the reaction CH3C(CH3)O* → CH3C(CH2)O* + H* on Ru(0001) was studied in rev-vdW-DF2 (remark: not checked against measurements), where its ΔEr (each adsorbed species calculated separately) equals -0.62 eV.